First-principles data

Task: estimate the HISS result for (Si2O)≡B in place of (Si2O)≡Si• near the HfSiO4/Si(001) interface (0.7 Å into the Si from interface 1, the upper (001) face of Si against HfSiO4) (remark: one site in one model; shallow levels aren't counted; a nearby site is lower; a lower state of another sort isn't counted; includes a wider rearrangement of the stack; the carrier is trapped on other atoms nearby).
Answer: equilibrium trap charge state with EF at Ev of Si 1 e and thermodynamically stable charge state for EF at the Si CBM 0.00 e